formula	symmetry	system	functional	surface energy [J/m²]
In₆P₅As(010) surface	Cm	slab thickness = 18.8 Å	PET-MAD-S 1.6 (machine-learned potential)	0.72
PbSiGe₂(11-20) surface	R3m	slab thickness = 4.2 Å	DFT (PBEsol)	0.64